First-principles data

When corundum-type V₂O₃ is calculated with HSE06, the density of states within about 0.4 eV of the Fermi level is 0.002 states/eV per atom and the largest spin moment on one atom is 1.674 μB. Experimentally, it has an ordered moment of 1.2 μB (for V).
We ran r2SCAN+SOC on InPd₂Ca₂ (C2/c) and found that its density of states within about 0.4 eV of the Fermi level is 0.398 states/eV per atom.
We ran sX-LDA on Pd₆Mg₂B (Fm3̄m) and found that its density of states within about 0.4 eV of the Fermi level is 0.159 states/eV per atom.
We ran r2SCAN+SOC on Zr substituting for Y (14-fold site) in Y6PdIn2 (P-62m) (1 in 18) and found that its density of states within about 0.4 eV of the Fermi level is 1.270 states/eV per atom.